Mn3Bi2Sb in P63/mmc, (20-21) surface
functional: DFT (r2SCAN)
E_surf: 0.71 J/m²

Au1 Cu1 Si1 Te4 Zn1 in I4̄, temperature: 300
functional: Boltzmann equation in PET-MAD, on a structure that the potential relaxed and DFT didn't
relative weight of the Wigner coherence term in κ_lat at room temperature (BTE with an ML interatomic potential): 11.12 %
relative weight of the four-phonon channel in the scattering of phonons that carry heat, from MLIP-based Boltzmann transport at room temperature: 24.3 %
phonon MFP at 50% of cumulative κL at room temperature from the Boltzmann transport equation with an MLIP: 10.8 nm
phonon thermal conductivity along a at room temperature from the BTE with MLIP force constants: 1.02 W/(m·K)
lattice thermal conductivity along the b axis at room temperature from the Boltzmann transport equation with a machine-learning potential: 1.02 W/(m·K)
c-axis κ_lat at room temperature from Boltzmann transport with a machine-learned force field: 0.81 W/(m·K)

Al2 Ga2 Li5 in P3̄m1, (0001) facet
functional: DFT-PBEsol
E_vac − EF: 2.68 eV

MgRh3Al2 in P4/mmm
functional: DFT (r2SCAN)
heat of formation: -1.00 eV/atom

BaCa2WO6 in R3, (0001) surface
functional: r2SCAN+U
remark: may be polar
E_surf: 1.09 J/m²

Cu3ZnS3Cl in R3m
functional: r2SCAN, for the best-conducting or the mean polarisation
lowest plasmon resonance energy (max-conductivity or avg. polarization): 2.77 eV

CdGa2SnP4 in P-42m, (110) surface
functional: DFT (r2SCAN)
E_surf: 0.75 J/m²

La3Cu3Bi2Sb2 in I213, temperature: 300, bands: hse06, carriers: holes, doping: 19
functional: strained cells' stresses (r2SCAN+rVV10)
longitudinal elastic modulus (AMSET input): 140 GPa

ScNb3O6 in P-62m
functional: r2SCANh
remark: without LO-TO splitting
highest Γ-point phonon frequency: 677 1/cm

YWN3 in C2/c
functional: DFT (r2SCAN)
modulus of rigidity: 48 GPa
Young modulus: 117 GPa

tetragonal lead titanium oxide
functional: Meep, on r2SCAN with the gap of HSE06
metalens zone efficiency at 633 nm: 54 %

Fe1 O5 P1 Zn1 in Cc
functional: r2SCAN+U
maximum local moment m_max: 3.92 μ_B
volume magnetization μ0M: 0.00 T
energy gain of the FM state over the most stable alternative spin configuration: -112 meV per magnetic atom

Cs2 Ga1 Te4 Tl1 in C2
functional: DFT (r2SCAN)
magnetic moment per atom: 0.00 μB per atom

orthorhombic dicalcium stannide
functional: DFT (r2SCAN)
bulk modulus B: 33 GPa

Be1 Ni2 Si1 in Fm3̄m
functional: DFT (r2SCAN)
Allen-Dynes logarithmic average frequency ωln calculated with the r2SCAN functional: 21.7 meV
London magnetic penetration depth of the defect-free crystal from r2SCAN: 31 nm
r2SCAN superconducting coherence length in the clean limit: 1391 nm
r2SCAN product λ⟨ω²⟩ of EPC constant and mean square phonon frequency: 321 meV²
defect-free depairing current density jdp: 8 MA/cm²

KMgAlP2 in P2/m
functional: hybrid DFT (HSE06)
heat of formation: -0.76 eV/atom

Ag1 Ir1 Pd2 in P4/mmm
functional: DFT (r2SCAN)
modulus of rigidity: 74 GPa
Young modulus: 195 GPa

(C2H6)(CH4)(HCl)2(PBrF2) in P1
functional: hybrid DFT (HSE06)
computed electronic band gap: 6.17 eV

CuAu-type MgIn, (101) facet
functional: DFT (r2SCAN)
E_surf: 0.52 J/m²

Be1 Ga2 Ge1 N4 in Pc
functional: Boltzmann equation in r2SCAN+rVV10
coherence fraction κC/(κP + κC) at room temperature from r2SCAN BTE calculations: 0.22 %
lattice thermal conductivity anisotropy ratio κ_max/κ_min at room temperature (BTE, r2SCAN): 1.17
lattice contribution to the thermal conductivity along the least conducting axis at room temperature, calculated by solving the BTE with the r²SCAN functional: 64.13 W/(m·K)
mean phonon Γ/ω at room temperature (r2SCAN BTE): 0.26 %
average lattice thermal conductivity at room temperature (r2SCAN+rVV10): 71.1 W/(m·K)

C2 K1 N7 Na4 in C2/m
functional: r2SCAN, of the electrons alone, at long wavelengths
refractive index anisotropy (Δn): 0.126
n: 1.643

B4 La1 Ru1 in Pbam, (211) facet
functional: DFT (r2SCAN)
E_surf: 1.95 J/m²

Ge3SiO8 in Immm, carriers: electrons
functional: a thermal average over PBEsol's bands (fitted to HSE06's)
HSE06 conductivity effective mass of electrons: 0.320 m0

Nb1 O5 V1 in P4
functional: DD-r2SCANH with spin-orbit coupling
computed electronic band gap: 3.86 eV